First-principles data

[PBEsol] RhCo [R-3m], copper-for-cobalt substitution (Cu(Co)), substituted fraction x = 1/16: density of states within about 0.4 eV of the Fermi level = 1.415 states/eV per atom, spin polarisation near the Fermi level = -20.61 %, largest spin moment on one atom = 1.756 μB
[WC] TiNbAlC [P-6m2]: density of states within about 0.4 eV of the Fermi level = 0.344 states/eV per atom